Calculated properties

zinc telluride, Sn replacing Zn, charge-neutral defect, Sn relaxed from the lattice site to an interstitial-like position next to a vacancy by r2SCAN meta-GGA => distance from Sn to Te (the 3 nearest Te among the neighbors of Sn and of its starting site) 2.91 Å, stretching force constant between Sn and Te (the 3 nearest Te among the neighbors of Sn and of its starting site) 4.2 eV/Å², distance from Sn to Zn (the 3 nearest Zn among the neighbors of Sn and of its starting site) 3.21 Å, stretching force constant between Sn and Zn (the 3 nearest Zn among the neighbors of Sn and of its starting site) 1.0 eV/Å², distance from Sn to Te (the 4th nearest Te among the neighbors of Sn and of its starting site) 4.16 Å, stretching force constant between Sn and Te (the 4th nearest Te among the neighbors of Sn and of its starting site) -0.1 eV/Å²